1. Ti3IrC (space group Imma): r2SCAN meta-GGA V_zz at the Ir nucleus -10.8 ×10²¹ V/m², Ir-site field-gradient asymmetry parameter 0.21, Ir quadrupolar coupling magnitude 213 MHz, highest nuclear quadrupole resonance frequency of iridium 107 MHz
2. orthorhombic C1 Sc2 (space group Cmcm): r2SCAN meta-GGA V_zz at the C nucleus 0.73 ×10²¹ V/m², C-site field-gradient asymmetry parameter 0.70
3. orthorhombic Mg1 Pt1 Ru1 Sn1 (space group Pmmm): r2SCAN meta-GGA V_zz at the Pt nucleus 20.9 ×10²¹ V/m², Pt-site field-gradient asymmetry parameter 0.49
4. Zr3Mn2Au (space group P4/mmm): r2SCAN meta-GGA V_zz at the Au nucleus -23.2 ×10²¹ V/m², Au-site field-gradient asymmetry parameter 0.00
5. rhombohedral Au6 Ba1 Ga1 (space group R-3m): r2SCAN meta-GGA V_zz at the Au nucleus -15.6 ×10²¹ V/m², Au-site field-gradient asymmetry parameter 0.25, Au quadrupolar coupling magnitude 206 MHz, highest nuclear quadrupole resonance frequency of gold 104 MHz
6. Sr2Zn (space group Pnma): r2SCAN meta-GGA V_zz at the Zn nucleus 1.58 ×10²¹ V/m², Zn-site field-gradient asymmetry parameter 0.54, Zn quadrupolar coupling magnitude 4.67 MHz, highest nuclear quadrupole resonance frequency of zinc 1.33 MHz
7. tetragonal Ba1 Ir1 La2 Sr1 (space group P4/mmm): r2SCAN meta-GGA V_zz at the Ir nucleus -34.5 ×10²¹ V/m², Ir-site field-gradient asymmetry parameter 0.00, Ir quadrupolar coupling magnitude 681 MHz, highest nuclear quadrupole resonance frequency of iridium 341 MHz
8. orthorhombic Al1 Au1 Nd1 (space group Pnma): r2SCAN meta-GGA V_zz at the Au nucleus 8.13 ×10²¹ V/m², Au-site field-gradient asymmetry parameter 0.98, Au quadrupolar coupling magnitude 108 MHz, highest nuclear quadrupole resonance frequency of gold 61.8 MHz
9. monoclinic Au1 Ba3 Pd3 (space group C2/m): r2SCAN meta-GGA V_zz at the Au nucleus 31.2 ×10²¹ V/m², Au-site field-gradient asymmetry parameter 0.13, Au quadrupolar coupling magnitude 413 MHz, highest nuclear quadrupole resonance frequency of gold 207 MHz
10. tetragonal B1 In1 Ir2 Rh1 (space group P4/mmm): r2SCAN meta-GGA V_zz at the B nucleus 0.35 ×10²¹ V/m²
11. tetragonal Ag4 Mg5 Pt1 (space group P4/mmm): r2SCAN meta-GGA V_zz at the Pt nucleus 2.16 ×10²¹ V/m², Pt-site field-gradient asymmetry parameter 0.00
12. Sc4AuZnC2 (space group P-6m2): r2SCAN meta-GGA V_zz at the Au nucleus -5.01 ×10²¹ V/m², Au-site field-gradient asymmetry parameter 0.00, Au quadrupolar coupling magnitude 66.3 MHz, highest nuclear quadrupole resonance frequency of gold 33.1 MHz